## CaMnB4 (P4/mmm), (201) slab
r2SCAN meta-GGA results
WF: 3.32 eV

## RhPdAl2 (Fm-3m), (221) slab
r2SCAN meta-GGA results
WF: 4.53 eV

## TbReCo (Cmcm), (010) slab
r2SCAN meta-GGA results
WF: 3.20 eV

## V4N3 (I4/mmm), (100) slab
r2SCAN meta-GGA results
WF: 3.37 eV

## Mg2CoGaGe2 (P-4m2), (112) surface, no spin
r2SCAN meta-GGA results
WF: 4.12 eV

## OsSi7 (R-3), (12-32) slab
r2SCAN meta-GGA results
WF: 4.71 eV

## Mo3S3Br (R-3), (10-11) slab
r2SCAN+rVV10 results
WF: 5.22 eV

## TiMoC2 (I41/amd), (100) slab
DFT (PBEsol) results
WF: 4.00 eV

## In2Sn (P-3m1), (0001) surface
r2SCAN+rVV10 results
WF: 3.99 eV

## ZrRuSi2 (Cmcm), (021) surface
r2SCAN meta-GGA results
WF: 4.52 eV

## Ta2NbRh (Fm-3m), (331) surface
r2SCAN meta-GGA results
WF: 4.31 eV

## TiTaN2 (P63/mmc), (10-10) slab
r2SCAN meta-GGA results
WF: 3.64 eV

## ordered Cs0.5K3.5Br (R-3m), (10-14) slab
r2SCAN meta-GGA results
WF: 2.06 eV

## Zr2CCl2 (P-3m1), (0001) surface
r2SCAN+D4 results
WF: 4.26 eV

## Fe5RuBe4Si6 (I4/mmm), (100) slab, nonmagnetic calculation
r2SCAN meta-GGA results
WF: 4.75 eV

## Zr6ReOs2 (Cmcm), (001) slab
r2SCAN meta-GGA results
WF: 4.11 eV

## half-Heusler HfIrBi (F-43m), (100) surface
r2SCAN+rVV10 results
WF: 3.82 eV

## spinel LiTi2O4, (100) slab
r2SCAN meta-GGA results
WF: 2.58 eV

## HgCd2 (P63/mmc), (10-13) slab
r2SCAN+rVV10 results
WF: 4.20 eV

## Tb2InGe2 (P4/mbm), (100) slab
r2SCAN meta-GGA results
WF: 3.85 eV

## Ti2NbGaH (P4/mmm), (112) slab
DFT (PBEsol) results
WF: 4.00 eV

## L12 scandium trialuminide, (221) slab
r2SCAN meta-GGA results
WF: 4.04 eV

## Zr4S5 (C2/m), (001) surface
r2SCAN meta-GGA results
WF: 4.03 eV

## Hf2InP (P63/mmc), (10-10) slab
r2SCAN meta-GGA results
WF: 3.94 eV

## C40 NbSi2 (P6222), (0001) surface
r2SCAN meta-GGA results
WF: 4.03 eV
experiment: NbSi2 (P6222): work function = 4.18 eV (298 K)

## iron diantimonide (Pnnm), (110) slab, nonmagnetic calculation
DFT (PBEsol) results
WF: 4.25 eV

## fcc cobalt, (111) slab
r2SCAN meta-GGA results
WF: 5.10 eV
experiment: Co (fcc, Fm-3m): work function = 5 eV

## LiCu2Sn (Fm-3m), (110) surface
r2SCAN meta-GGA results
WF: 4.21 eV

## Sc4AsSe3 (P-3m1), (10-12) slab
DFT (PBEsol) results
WF: 2.81 eV

## Rh3Sn2Ge (P-62m), (0001) slab
r2SCAN meta-GGA results
WF: 4.54 eV

## TiTa4N6 (P6322), (11-20) slab
r2SCAN meta-GGA results
WF: 3.86 eV

## Hf3W2Si3B (P63/mcm), (21-30) slab
r2SCAN meta-GGA results
WF: 4.43 eV